formula, space group, functional, volume per atom [Å^3/atom]
BaCaFe4O7, "Cc, No. 9", r²SCAN+U, 14.0
Cr(BF4)2, "C2/c, No. 15", r²SCAN+U, 12.1
SrCo4O8, C2/m, r²SCAN+U, 12.3
In2Se2S, "C2/m, No. 12", r²SCAN+rVV10, 27.1
MgFeCr4O8, "Cm, No. 8", r²SCAN+U, 10.5
NiV3O8, "C2, No. 5", r²SCAN+U, 19.3
Ca2TaMoO6, "C2/m, No. 12", r²SCAN+U, 12.4
C4H9O3ReS, P212121, r²SCAN+rVV10, 10.3